We ran r2SCAN+rVV10 on a surface Al atom (bonded to 3 O and H; 0.3 Å above the adsorbate-free surface's top heavy atom; one of 2 alike) beside reacted SiH4 (split into SiH3 (on Al and O) and H (on Al)) on clean α-Al₂O₃(0001) (surface coverage 0.73 nm⁻²) (remark: other products may be lower) and found that its shortest Al–O bond length is 1.71 Å, its Al-O bond length (max) is 1.72 Å and its Al-H bond distance is 1.78 Å.